Calculated properties

| Crystal | System | Method | Remark | ΔΔE_TS (covered − clean, each vs. gas phase) [eV] |
|---|---|---|---|---|
| OH_ads → H_ads + O_ads on O-precovered Ru(101̄5), with 8.9 × 10^14 O atoms/cm² already on the surface | surface cell area 1.35 nm² | optB88-vdW//rev-vdW-DF2 | the same calculation in rev-vdW-DF2 missed its lab check on clean surfaces' barriers; the barrier may be too high, as the path starts above the reactants' lowest state; the layer rearranges into a higher form than its reference, and a lower one may exist; the search may have missed a lower arrangement of the layer | 1.10 |